Computed values

DFT (r2SCAN) run on Er₅Rh₂B₈ (P3̄m1) finished: density = 9.59 g/cm³, energy above competing phases = 213 meV/atom, states at Fermi level = 0.34 per eV per atom
optB86b-vdW run on Ga₄Sb₃Se₄ (P312) finished: density = 4.91 g/cm³, energy above competing phases = 60 meV/atom
r²SCAN+rVV10 run on HoSbO4 (P-1) finished: density = 7.95 g/cm³, energy above competing phases = -90 meV/atom
r²SCAN+rVV10 run on SrZn3O4 (P2/c) finished: density = 5.36 g/cm³, cohesive energy = 4.23 eV/atom
DFT (r2SCAN) run on BaSr(O2)2 (P4/mmm) finished: density = 5.20 g/cm³, energy above competing phases = 39 meV/atom, cohesive energy = 4.59 eV/atom
r²SCAN+D4 run on Ra₂Hg (R3̄m), no spin finished: density = 6.14 g/cm³, states at Fermi level = 1.109 per eV per atom
DFT (r2SCAN) run on NiCr₃Ru₄(BO₃)₈ (R3̄) finished: density = 5.08 g/cm³, cohesive energy = 6.01 eV/atom, states at Fermi level = 0.321 per eV per atom
DFT (r2SCAN) run on ordered Hf₀.₇₅Zr₀.₂₅O₂ (P1) finished: density = 9.33 g/cm³, energy above competing phases = 20 meV/atom, cohesive energy = 7.73 eV/atom